DFT results

Ge3 Ni2 Zr1 (space group #139), tin atom occupying a germanium lattice site (7-fold site), 1/12 substitution; PBEsol; substitution energy: 0.6 eV